First-principles data

- V/MgO(100) (single adatom, bare surface): r2SCAN+rVV10 (remark: functionals disagree on its spin) distance to the nearest O atom (at the easiest hop's saddle) 2.13 Å, height above the clean surface's outermost atom (at the easiest hop's saddle) 1.92 Å, Bader charge (at the easiest hop's saddle) 0.06 e, magnitude of its Hirshfeld spin moment (at the easiest hop's saddle) 2.88 μB
- bare Ir(111), band of the antisymmetric N-C stretch of CH3 bonded to N (mixed with the rock of CH3 bonded to N; the higher in wavenumber of 2 such; 3 modes per cell) at the reacting site after the step Hf(NMe2)4 → Hf(NMe2)3* + NMe2*, 1.0 nm² cell: rev-vdW-DF2 (remark: such values missed their lab check in r2SCAN+rVV10; the product may have lower forms) harmonic wavenumber (intensity-weighted mean) 1142 cm-1
- A-La2O3, vanadium substituting for lanthanum, charge 0, spin 1, about C3v symmetry, nucleus: O with 1 V at 1.91 Å and 3 La at 2.51 to 2.57 Å, 1.91 Å from the atom with the most spin, mean of 3 alike: hybrid DFT (HSE06) net p spin on the atom (in its PAW sphere) -0.004 electrons
- amorphous indium zinc oxide with an atomic In:Zn ratio of 2:1, Zn atom (neighbours O at 1.95, 1.96, 2.01 and 2.07 Å; nearest metal Zn at 2.89 Å), pristine structure from quench run 4: r2SCAN ΔSCF (remark: not checked against measurements; a learned potential made the glass) core-level Zn 2p binding-energy shift (relative to its element's mean in the defect-free film) -0.07 eV
- zinc-blende GaAs, boron–arsenic defect pair (B_Ga–As_Ga), charge +1, spin 1/2, about Cs symmetry, nucleus: As with 3 Ga at 2.46 to 2.47 Å and 1 As at 2.57 Å, 4.5 Å from the atom with the most spin: r2SCAN on HSE06 geometries (remark: the isotropic part lacks core polarization; in a test radical the isotropic part was over 25% off the all-electron value) isotropic ⁷⁵As hyperfine coupling a 218 MHz, axial ⁷⁵As hyperfine coupling b (A∥ = a + 2b) 71.4 MHz
- iodine-doped In2O3 (Ia-3) containing 4.8×10²⁰ cm⁻³ of substitutional I_O (1.04% of that sublattice), neutral dopants in a periodic supercell, undoped r2SCAN lattice parameters, without SOC: LAK on r2SCAN geometries (remark: the same calculation in HSE06 missed its lab check) calculated change in the band gap (undoped host with as many electrons in jellium) -0.002 eV, rise of the absorption edge (undoped host with as many electrons in jellium) 0.820 eV, optical effective mass (undoped host with as many electrons in jellium) 0.334 m_e, unscreened plasma energy (undoped host with as many electrons in jellium) 1.40 eV
- amorphous InGaZnO4 of low density (4.75 g/cm³), O atom (bonded to 1 In, 1 Ga and 2 Zn; 2.62 Å from the defect) at an O vacancy holding two H (charge 0; as two H on metals; the missing O was bonded to 2 In, 1 Ga and 1 Zn; nearest metals In at 2.0 Å, Ga at 2.3 Å, Zn at 2.6 Å, In at 2.6 Å and Zn at 3.5 Å): DFT (r2SCAN) (remark: such values missed their lab check; a learned potential made the glass; includes a lasting rearrangement of the glass) quadrupole coupling C_Q of ¹⁷O -2.57 MHz, field-gradient asymmetry η 0.85
- hexagonal GaN, hydrogen–fluorine defect pair (H_i–F_N), spin state with total moment 0 μB for defect charge +3 and 1 μB for defect charge +2: hybrid DFT (HSE06) (remark: one charge is never the lowest (negative U); the pair isn't bound at some charges; one vibration describes it poorly; such values missed their lab check) Huang Rhys factor (charge +3, from the geometry of charge +2) 39, effective phonon energy (charge +3, along the +3/+2 configuration coordinate) 29 meV, effective phonon energy (charge +2, along the +3/+2 configuration coordinate) 27 meV, emission width at 0 K (hole capture at charge +2) 0.49 eV